Calculated properties

* tetragonal Sr₃AlNbO₇ (space group I4mm): MACE-MPA-0 (machine-learned potential) elastic constant C44 65.28 GPa
* tetragonal W₂Nb₂C₃ (space group I4/mmm): PET-OMat-S (machine-learned potential) elastic constant C44 130.7 GPa, Poisson's ratio (Hill average) 0.265, longitudinal speed of sound in a polycrystal 6.583 km/s, transverse speed of sound in a polycrystal 3.720 km/s, elastic Debye temperature 535.3 K
* CrAuO2 (space group R-3m), at 10 GPa: r²SCAN elastic constant C44 24.14 GPa, largest spin moment on one atom 2.408 μB, Poisson's ratio (Hill average) 0.379, longitudinal speed of sound in a polycrystal 5.498 km/s, transverse speed of sound in a polycrystal 2.424 km/s, elastic Debye temperature 361.8 K
* rhombohedral In₅As₄Sb (space group R3m): MACE-MPA-0+D3(BJ) (machine-learned potential) elastic constant C44 15.65 GPa
* trigonal NiZnIn₂ (space group P3̄m1): PET-OMat-S (machine-learned potential) elastic constant C44 16.63 GPa, Poisson's ratio (Hill average) 0.362, longitudinal speed of sound in a polycrystal 3.452 km/s, transverse speed of sound in a polycrystal 1.607 km/s, elastic Debye temperature 198.3 K
* tetragonal Fe₂Co₃Pt₃ (space group P4̄m2): EAM (force field) elastic constant C44 88.69 GPa, Poisson's ratio (Hill average) 0.377, longitudinal speed of sound in a polycrystal 4.330 km/s, transverse speed of sound in a polycrystal 1.924 km/s, elastic Debye temperature 279.6 K
* TiN: LDA elastic constant C44 179.7 GPa, Poisson's ratio (Hill average) 0.231, longitudinal speed of sound in a polycrystal 10.38 km/s, transverse speed of sound in a polycrystal 6.144 km/s, elastic Debye temperature 971.4 K; vs measured: C44 163 GPa (cubic), Poisson's ratio 0.222 (ceramic, hot isostatically pressed at 180 MPa, about 99.3% dense, vibrating discs), longitudinal speed of sound 9.4 km/s (Brillouin scattering), transverse speed of sound 5.72 km/s (Brillouin scattering), Debye temperature 636 K (B1, calorimetric, computed per mole of metal atoms, not per mole of all atoms, low-temperature specific heat)
* trigonal Ga₃PAsSb (space group P3m1): LDA (remark: doubtful) elastic constant C44 37.13 GPa, Poisson's ratio (Hill average) 0.263, Vickers hardness (empirical estimate) 5.892 GPa, longitudinal speed of sound in a polycrystal 4.823 km/s, transverse speed of sound in a polycrystal 2.735 km/s, elastic Debye temperature 317.6 K